First-principles data

RPBE ΔSCF on r2SCAN+rVV10 geometries run on bare Ir(111), surface Ir atom (bonded to 9 Ir, and to Cl and Mo of the adsorbate; 0.1 Å above the adsorbate-free surface's top heavy atom) beside the adsorbed product of the step MoCl4* → MoCl3* + Cl* (earlier: MoCl5 dissociates at its bond to Cl), coverage 0.98 per nm² (remark: its lab check passed, but had no case like this; the product may have lower forms) finished: binding energy of the Ir 4f7/2 photoemission line (zero at the Fermi level, calibrated using one measured line) = 60.60 eV, iridium 4f7/2 core-electron binding energy shift (ΔCEBE) from the same level in the substrate = -0.21 eV